Simulation summary

When the band of the torsion of OH bonded to Si (2 modes per cell) at the reacting site before the step Zr-O-H* + HfCl4 → Zr-O-HfCl3* + HCl (earlier: ZrCl4 binds at O-H and loses Cl as HCl, then H2O replaces the grafted group's Cl with OH, releasing HCl (three times)) on α-cristobalite SiO2(101) with 4.9 single silanols per nm² (1.6 nm² cell) is calculated with r2SCAN+rVV10 (remark: such values missed their lab check in r2SCAN+rVV10), the intensity-weighted harmonic frequency ΣI_iω_i/ΣI_i is 823 cm^-1 and the ν̃_harm with H replaced by ²H is 575 cm^-1.